DFT results

Within MACE-MPA-0 (machine-learned potential), Ba2HgZnO4 in P4/mmm (-2% biaxial strain in the (001) plane) is found to have a volume of 19 Å³/atom. CuLaTe2 in R-3m was studied in DFT (PBEsol), where its volume equals 28 Å³/atom.